Ga4NAsPSb (space group C2) by HSEsol (remark: doubtful: it includes the strain energy of another functional's geometry) -> energy of mixing from Ga4NAs2Sb and Ga4NP2Sb in the I-42m structure -0.776 meV/atom